Simulation summary

Q: What does HSEsol give for the (100) surface of AgCu2Al (Pmmn) (8.6 Å film)?
A: The density of states within about 0.2 eV of the Fermi level is 0.307 states/eV per atom.

Q: What does HSEsol give for a (11-20) film of Pt7Ni2 (about 7 Å thick ({211} on the underlying cubic axes), with Au for the outermost Pt)?
A: The density of states within about 0.2 eV of the Fermi level is 0.366 states/eV per atom, the spin polarisation near the Fermi level is -22.88 % and the largest spin moment on one atom is 1.453 μB.

Q: What does PBEsol give for Zn on the Si site (Zn_Si) in Hf₂IrSi₂ (C2/m, No. 12) (sublattice concentration 1/12)?
A: The substitution energy is 1.19 eV.

Task: estimate the PBEsol+DMFT result for a neutral Ga monovacancy (V_Ga) in Mn₃Zn₂Ga₂ (C2/m, No. 12) (calculated in a cell of 28 atoms).
Answer: largest lasting moment of a d shell in the paramagnet 3.066 μB and largest instantaneous moment of a d shell 3.324 μB

Task: estimate the r2SCAN+D3(BJ) result for a (101)-oriented Hf₅Te₄ surface (I4/m, No. 87) (d_slab = 14.1 Å).
Answer: surface energy 1.46 J/m2

Task: estimate the PBEsol result for a (100)-oriented TaFeSi surface (Pnma, No. 62) (d_slab = 9.2 Å).
Answer: surface energy 3.41 J/m2

Q: What does HISS give for a neutral Sr monovacancy (V_Sr) in BaSr₂CrF₈ (P1̄, No. 2) (calculated in a cell of 36 atoms)?
A: The calculated widest gap near the Fermi level is 5.330 eV, the calculated gap between filled and empty levels is 5.330 eV, the net spin moment of the cell is 10 μB and the largest spin moment on one atom is 3.295 μB.

Q: What does HSE12 give for Ta2Mn (I4/mmm)?
A: The density of states within about 0.4 eV of the Fermi level is 0.267 states/eV per atom.